DFT results

When the reaction in water of the H2PO4⁻ anion with the silicon nitride model compound Si(NH2)(OH)2-NH2 to break the Si–N bond (extra explicit waters: 3, etchant: 1 M, mechanism: associative) is calculated with ωB97M-V/SMD//B3LYP-D4 (remark: this method missed its lab check; ωB97M-V's Si-N barriers are far below those from measured etch rates), the gas-phase electronic term ΔE‡_gas of the Gibbs energy of activation at 25 °C is 45.5 kJ/mol, the implicit-solvent correction to the activation free energy at 25 °C is -82.5 kJ/mol, the zero-point correction to the Gibbs free energy barrier at 25 °C is 13.2 kJ/mol, the thermal enthalpy contribution to the Gibbs free energy of activation at 25 °C is -1.8 kJ/mol and the entropy correction (-TΔS) to the Gibbs activation energy at 25 °C is 53.3 kJ/mol.
When the aqueous cleavage of the Si-N bond of Si(NH2)2(OH)-NH2 (a cluster model of silicon nitride) by H2PO4⁻ (3 further explicit waters, etchant at 1 mol/L, associative path) is calculated with ωB97M-V/SMD//B3LYP-D4 (remark: this method missed its lab check; ωB97M-V's Si-N barriers are far below those from measured etch rates), the gas-phase electronic term ΔE‡_gas of the Gibbs energy of activation at 25 °C is 92.0 kJ/mol, the implicit-solvent correction to the activation free energy at 25 °C is -131.7 kJ/mol, the zero-point correction to the Gibbs free energy barrier at 25 °C is 14.7 kJ/mol, the thermal enthalpy contribution to the Gibbs free energy of activation at 25 °C is -1.5 kJ/mol and the entropy correction (-TΔS) to the Gibbs activation energy at 25 °C is 52.6 kJ/mol.
When the aqueous-phase oxidation of SiH2(SiH3)-SiH3 (a model cluster for silicon) by HO2⁻ at the Si-Si bond (reactants plus 2 explicit H2O, etchant conc. 1 M, multistep oxidative route) is calculated with ωB97M-V/SMD//B3LYP-D4 (remark: this method missed its lab check), the gas-phase electronic term ΔE‡_gas of the Gibbs energy of activation at 25 °C is -84.9 kJ/mol, the implicit-solvent correction to the activation free energy at 25 °C is 83.2 kJ/mol, the zero-point correction to the Gibbs free energy barrier at 25 °C is 7.6 kJ/mol, the thermal enthalpy contribution to the Gibbs free energy of activation at 25 °C is -1.2 kJ/mol and the entropy correction (-TΔS) to the Gibbs activation energy at 25 °C is 53.0 kJ/mol.
We ran ωB97M-V/SMD//B3LYP-D4 on the aqueous cleavage of the Si-C bond of SiF3-CH2Cl (a cluster model of a low-k film, as made or after a plasma) by HF (3 further explicit waters, etchant at 1 mol/L, associative path) (remark: this method missed its lab check) and found that its gas-phase electronic term ΔE‡_gas of the Gibbs energy of activation at 25 °C is 177.9 kJ/mol, its implicit-solvent correction to the activation free energy at 25 °C is -115.3 kJ/mol, its zero-point correction to the Gibbs free energy barrier at 25 °C is 5.5 kJ/mol, its thermal enthalpy contribution to the Gibbs free energy of activation at 25 °C is -3.1 kJ/mol and its entropy correction (-TΔS) to the Gibbs activation energy at 25 °C is 59.5 kJ/mol.
We ran ωB97M-V/SMD//B3LYP-D4 on the aqueous reaction between the HF2⁻ anion and SiH(SiH3)F-H (a cluster analogue of silicon) that breaks the Si–H bond (extra explicit waters: 3, etchant: 1 M, mechanism: associative) (remark: this method missed its lab check) and found that its gas-phase electronic term ΔE‡_gas of the Gibbs energy of activation at 25 °C is -37.5 kJ/mol, its implicit-solvent correction to the activation free energy at 25 °C is 45.7 kJ/mol, its zero-point correction to the Gibbs free energy barrier at 25 °C is -1.6 kJ/mol, its thermal enthalpy contribution to the Gibbs free energy of activation at 25 °C is 3.5 kJ/mol and its entropy correction (-TΔS) to the Gibbs activation energy at 25 °C is 42.1 kJ/mol.
We ran ωB97M-V/SMD//B3LYP-D4 on Si-Si scission by F⁻(aq) (Si model cluster: SiH2(SiH3)-SiH3) (extra explicit waters: 2, etchant: 1 M, mechanism: associative) (remark: this method missed its lab check; rough, as its top isn't a saddle) and found that its gas-phase electronic term ΔE‡_gas of the Gibbs energy of activation at 25 °C is -41.2 kJ/mol, its implicit-solvent correction to the activation free energy at 25 °C is 77.7 kJ/mol, its zero-point correction to the Gibbs free energy barrier at 25 °C is 0.0 kJ/mol, its thermal enthalpy contribution to the Gibbs free energy of activation at 25 °C is 2.6 kJ/mol and its entropy correction (-TΔS) to the Gibbs activation energy at 25 °C is 41.6 kJ/mol.
When the aqueous cleavage of the Si-O bond of Si(OH)3-OC(O)CH3 (a cluster model of deposited SiO2) by water (helped by H3PO4) (extra explicit waters: 3, etchant: 1 M, mechanism: associative) is calculated with ωB97M-V/SMD//B3LYP-D4 (remark: this method missed its lab check), the gas-phase electronic term ΔE‡_gas of the Gibbs energy of activation at 25 °C is -73.5 kJ/mol, the implicit-solvent correction to the activation free energy at 25 °C is 57.6 kJ/mol, the zero-point correction to the Gibbs free energy barrier at 25 °C is 8.5 kJ/mol, the thermal enthalpy contribution to the Gibbs free energy of activation at 25 °C is -4.9 kJ/mol and the entropy correction (-TΔS) to the Gibbs activation energy at 25 °C is 64.0 kJ/mol.
We ran ωB97M-V/SMD//B3LYP-D4 on the aqueous cleavage of the Si-Si bond of SiH(OSiH3)(SiH3)-SiH3 (a cluster model of silicon's native oxide) by F⁻ with NH4⁺ (microsolvated by 3 additional H2O, c(preassociated etchant) = 1 mol/L, associative path) (remark: this method missed its lab check) and found that its gas-phase electronic term ΔE‡_gas of the Gibbs energy of activation at 25 °C is -1.3 kJ/mol, its implicit-solvent correction to the activation free energy at 25 °C is 30.9 kJ/mol, its zero-point correction to the Gibbs free energy barrier at 25 °C is -10.4 kJ/mol, its thermal enthalpy contribution to the Gibbs free energy of activation at 25 °C is 0.4 kJ/mol and its entropy correction (-TΔS) to the Gibbs activation energy at 25 °C is 53.5 kJ/mol.
We ran ωB97M-V/SMD//B3LYP-D4 on Si–Ge bond scission in aqueous Si(GeH3)3-GeH3, a molecular model of SiGe, by H2O with the aid of H3PO4 (adduct-free direct pathway, 1 M etchant, 3 added explicit waters) (remark: this method missed its lab check; rough, as its top isn't a saddle; ωB97M-V's barriers for Ge and SiGe are far above those from measured etch rates) and found that its gas-phase electronic term ΔE‡_gas of the Gibbs energy of activation at 25 °C is 139.6 kJ/mol, its implicit-solvent correction to the activation free energy at 25 °C is -54.7 kJ/mol, its zero-point correction to the Gibbs free energy barrier at 25 °C is -3.4 kJ/mol, its thermal enthalpy contribution to the Gibbs free energy of activation at 25 °C is 0.4 kJ/mol and its entropy correction (-TΔS) to the Gibbs activation energy at 25 °C is 57.3 kJ/mol.
We ran ωB97M-V/SMD//B3LYP-D4 on the reaction of HF with Ge(OH)3–OGe(OH)3 (model compound for GeO2) that cleaves the Ge–O linkage in aqueous solution (extra explicit waters: 4, etchant: 1 M, mechanism: associative) (remark: this method missed its lab check) and found that its gas-phase electronic term ΔE‡_gas of the Gibbs energy of activation at 25 °C is 152.4 kJ/mol, its implicit-solvent correction to the activation free energy at 25 °C is -104.0 kJ/mol, its zero-point correction to the Gibbs free energy barrier at 25 °C is -11.3 kJ/mol, its thermal enthalpy contribution to the Gibbs free energy of activation at 25 °C is -0.1 kJ/mol and its entropy correction (-TΔS) to the Gibbs activation energy at 25 °C is -1.4 kJ/mol.
When the aqueous cleavage of the Si-N bond of Si(OPO(OH)2)(OH)2-NHSiH3 (a cluster model of nitride in phosphoric acid) by HF2⁻ with NH4⁺ (microsolvated by 3 additional H2O, c(preassociated etchant) = 1 mol/L, associative path) is calculated with ωB97M-V/SMD//B3LYP-D4 (remark: this method missed its lab check; ωB97M-V's Si-N barriers are far below those from measured etch rates), the gas-phase electronic term ΔE‡_gas of the Gibbs energy of activation at 25 °C is -83.6 kJ/mol, the implicit-solvent correction to the activation free energy at 25 °C is 18.4 kJ/mol, the zero-point correction to the Gibbs free energy barrier at 25 °C is 20.8 kJ/mol, the thermal enthalpy contribution to the Gibbs free energy of activation at 25 °C is -7.7 kJ/mol and the entropy correction (-TΔS) to the Gibbs activation energy at 25 °C is 71.6 kJ/mol.
When the aqueous oxidation of the Ge-Ge bond of GeH(GeH3)2-GeH3 (a cluster model of germanium) by H2O2 with NH3 (3 further explicit waters, etchant at 1 mol/L, its parts already together, one-step oxidation) is calculated with ωB97M-V/SMD//B3LYP-D4 (remark: this method missed its lab check; ωB97M-V's barriers for Ge and SiGe are far above those from measured etch rates), the gas-phase electronic term ΔE‡_gas of the Gibbs energy of activation at 25 °C is 79.1 kJ/mol, the implicit-solvent correction to the activation free energy at 25 °C is 6.9 kJ/mol, the zero-point correction to the Gibbs free energy barrier at 25 °C is 3.6 kJ/mol, the thermal enthalpy contribution to the Gibbs free energy of activation at 25 °C is 1.0 kJ/mol and the entropy correction (-TΔS) to the Gibbs activation energy at 25 °C is 54.8 kJ/mol.
We ran ωB97M-V/SMD//B3LYP-D4 on hydrolytic cleavage of the indium–oxygen bond of the In2O3 model compound In(OH)2(H2O)-OIn(OH)2(H2O) by H2O in an aqueous medium (pure-water hydrolysis, 3 explicit water molecules added) (remark: this method missed its lab check; the metal has fewer neighbors than in many solids, so may react far more easily than its film; the metal may hold too few waters; ωB97M-V's barriers on metals are below measured ones; forms with a further bridge, which can be much lower, were left out) and found that its gas-phase electronic term ΔE‡_gas of the Gibbs energy of activation at 25 °C is 21.1 kJ/mol, its implicit-solvent correction to the activation free energy at 25 °C is 6.9 kJ/mol, its zero-point correction to the Gibbs free energy barrier at 25 °C is 0.3 kJ/mol, its thermal enthalpy contribution to the Gibbs free energy of activation at 25 °C is -3.6 kJ/mol and its entropy correction (-TΔS) to the Gibbs activation energy at 25 °C is 7.0 kJ/mol.
When the aqueous cleavage of the Si-O bond of SiF3-OSiH3 (a cluster model of SiO2) by HF2⁻ (1 further explicit water, etchant at 1 mol/L, associative path) is calculated with ωB97M-V/SMD//B3LYP-D4 (remark: this method missed its lab check; with so few waters the barrier may be far off), the gas-phase electronic term ΔE‡_gas of the Gibbs energy of activation at 25 °C is 36.1 kJ/mol, the implicit-solvent correction to the activation free energy at 25 °C is -14.1 kJ/mol, the zero-point correction to the Gibbs free energy barrier at 25 °C is 0.0 kJ/mol, the thermal enthalpy contribution to the Gibbs free energy of activation at 25 °C is -3.6 kJ/mol and the entropy correction (-TΔS) to the Gibbs activation energy at 25 °C is 9.5 kJ/mol.
We ran ωB97M-V/SMD//B3LYP-D4 on the hydrolysis of the Si–O bond of Si(OH)F2-OH in aqueous solution (3 additional explicit water molecules, pure water, associative mechanism) (remark: this method missed its lab check) and found that its gas-phase electronic term ΔE‡_gas of the Gibbs energy of activation at 25 °C is -27.5 kJ/mol, its implicit-solvent correction to the activation free energy at 25 °C is 1.1 kJ/mol, its zero-point correction to the Gibbs free energy barrier at 25 °C is 7.2 kJ/mol, its thermal enthalpy contribution to the Gibbs free energy of activation at 25 °C is -5.5 kJ/mol and its entropy correction (-TΔS) to the Gibbs activation energy at 25 °C is 53.9 kJ/mol.
We ran ωB97M-V/SMD//B3LYP-D4 on the aqueous cleavage of the Si-O bond of Si-OH at a corner of the cage Si4O6, whose other corners bear H (a cluster model of SiO2) by water (helped by H3PO4) (3 further explicit waters, etchant at 1 mol/L, associative path) (remark: this method missed its lab check; a structure keeps a stray imaginary mode) and found that its gas-phase electronic term ΔE‡_gas of the Gibbs energy of activation at 25 °C is -56.7 kJ/mol, its implicit-solvent correction to the activation free energy at 25 °C is 48.0 kJ/mol, its zero-point correction to the Gibbs free energy barrier at 25 °C is 9.8 kJ/mol, its thermal enthalpy contribution to the Gibbs free energy of activation at 25 °C is -1.1 kJ/mol and its entropy correction (-TΔS) to the Gibbs activation energy at 25 °C is 58.9 kJ/mol.
When the aqueous cleavage of the Si-O bond of Si(OH)2F-OSi(OH)3 (a cluster model of SiO2) by acid hydrolysis with H3O⁺ (1 further explicit water, etchant at 1 mol/L, associative path) is calculated with ωB97M-V/SMD//B3LYP-D4 (remark: this method missed its lab check; with so few waters the barrier may be far off), the gas-phase electronic term ΔE‡_gas of the Gibbs energy of activation at 25 °C is -33.0 kJ/mol, the implicit-solvent correction to the activation free energy at 25 °C is 55.1 kJ/mol, the zero-point correction to the Gibbs free energy barrier at 25 °C is 13.9 kJ/mol, the thermal enthalpy contribution to the Gibbs free energy of activation at 25 °C is -5.7 kJ/mol and the entropy correction (-TΔS) to the Gibbs activation energy at 25 °C is 58.5 kJ/mol.